DFT results

Ga2S3 (#44) by r²SCAN => root-mean-square displacement of Ga along one axis at 0 K 0.044 Å, root-mean-square displacement of S along one axis at 0 K 0.053 Å
SrCoOSe (#186) by r²SCAN => root-mean-square displacement of Sr along one axis at 0 K 0.042 Å, root-mean-square displacement of Co along one axis at 0 K 0.046 Å, root-mean-square displacement of O along one axis at 0 K 0.060 Å, root-mean-square displacement of Se along one axis at 0 K 0.042 Å
CuMn2(PO4)2 (#2) by r2SCAN+U => E_above_hull 0.0 meV atom⁻¹, mass per unit volume 3.93 g/cm^3
BaCu2Se2 (#139) by r²SCAN => enthalpy of formation -1.02 eV atom⁻¹
Nd2Cu2O5 (#55) by r2SCAN and HSE06 => ν of the strongest IR band 338 1/cm, integrated molar absorption coefficient of the strongest IR band 776 km/mol, IR intensity summed over all modes 6217 km/mol, largest ω_LO among the polar modes 739 1/cm
VO(OH)2 (#15), temp. 600 K by r2SCAN+U+rVV10 => median MFP of heat-carrying phonons 11 nm, κ-weighted median phonon speed 3.7 km/s, κ-weighted median phonon relaxation time 2.9 ps
CuGa2O(SeO3)3 (#53) by r2SCAN and HSE06 (remark: has imaginary modes) => electronic dielectric constant 3.41, phonon contribution to the static permittivity 6.87, refractive index n 1.85, Δn 0.120, normal-incidence reflectance below the band gap 0.088, electronic polarisability 22.5 Å³ per formula unit
HoOF (#166), p-type carriers by r2SCAN+SOC => S at carrier concentration 1e+18 cm⁻³ and T = 300 K 724 μV K⁻¹, S at carrier concentration 1e+19 cm⁻³ and T = 300 K 525 μV K⁻¹, S at carrier concentration 1e+20 cm⁻³ and T = 300 K 327 μV K⁻¹, S at carrier concentration 1e+21 cm⁻³ and T = 300 K 132 μV K⁻¹